First-principles data

We ran rev-vdW-DF2 on the reaction Al(N(CH3)2)(Me-amd)* → Al(Me-amd)* + N(CH3)2* on Al-terminated Ni2Al3(10-11) (Me-amd: N,N'-dimethylacetamidinate) and found that its dTS(Al-N), breaking bond is 2.57 Å, its ν_imag of the transition state (magnitude, slab frozen) is 86 cm^-1, its net Bader charge of the adsorbate at the transition state is -2.23 e and its zero-point energy correction to the forward activation energy is -0.04 eV.